Simulation summary

HfPdAu2(001) [Pmmn, orthorhombic] (thickness t = 5.0 Å) was studied in HISS, where its density of states within about 0.2 eV of the Fermi level equals 0.398 states/eV per atom.

Within HSE, a (11-20) film of Mg2LaZn2Sn2 (approximately 9 Å thick, indexed in the ordered unit cell, with Cd on the outermost Mg sites) (remark: doubtful: the cells may differ in a second way, such as a distortion that only some of them made, so their differences needn't come from the stated change) is found to have a density of states within about 0.2 eV of the Fermi level of 0.267 states/eV per atom.

GeSiC(010) [Cm, monoclinic] (thickness t = 8.3 Å) was studied in GGA-PBEsol, where its density of states within about 0.2 eV of the Fermi level equals 0.231 states/eV per atom.

Ni2CuAl3 [P4/mmm, tetragonal] was studied in r²SCAN, where its density of states within about 0.2 eV of the Fermi level equals 0.310 states/eV per atom.

Within r²SCAN, Sr2CuGa(11-20) [R3m, rhombohedral] (thickness t = 8.7 Å) is found to have a density of states within about 0.2 eV of the Fermi level of 0.802 states/eV per atom.

The (110) surface of Ba2Zn [I4/mmm] (5.7 Å film) was studied in GGA-PBEsol, where its density of states within about 0.2 eV of the Fermi level equals 1.244 states/eV per atom.

ordered Mg0.5Zn0.5La [Fm-3m, cubic] was studied in SCAN+rVV10, where its density of states within about 0.2 eV of the Fermi level equals 0.967 states/eV per atom and its mean Fermi velocity equals 3.463 10⁵ m/s.

Within r²SCAN, CoPtCuAl5(110) [P4mm, tetragonal] (thickness t = 8.0 Å) is found to have a density of states within about 0.2 eV of the Fermi level of 0.342 states/eV per atom, a spin polarisation near the Fermi level of 4.23 % and a largest spin moment on one atom of 1.160 μB.

Within MS0, NbRhNi(100) [Amm2, orthorhombic] (thickness t = 5.8 Å) is found to have a density of states within about 0.2 eV of the Fermi level of 0.647 states/eV per atom.

Within r²SCAN, Sr6Rh2Ag [P-31m, trigonal] is found to have a density of states within about 0.2 eV of the Fermi level of 0.556 states/eV per atom.

Within HSE, the (001) surface of V2Rh3 [Immm] (20.6 Å film) is found to have a density of states within about 0.2 eV of the Fermi level of 0.694 states/eV per atom.

Within mBEEF, Ru2IrSi3(101) [P4/mmm, tetragonal] (thickness t = 8.4 Å) is found to have a density of states within about 0.2 eV of the Fermi level of 0.390 states/eV per atom.